Zn₃HgS₃Se (space group Amm2, No. 38) was studied in r²SCAN, where its ΔH_f equals -0.8 eV/atom.

AcLaTl2Se3S (space group Pm) was studied in optB86b-vdW (remark: doubtful: it includes the strain energy of another functional's geometry), where its ΔH_f equals -1.5 eV/atom.

Within PET-OMAD-S (machine-learned potential), Hg₂Zn₂S₃Te (space group P3m1, No. 156) is found to have a ΔH_f of -0.4 eV/atom.

Ca₃Al₂Te₆ (space group R3, No. 146) was studied in PET-OMAD-S (machine-learned potential), where its ΔH_f equals -0.8 eV/atom.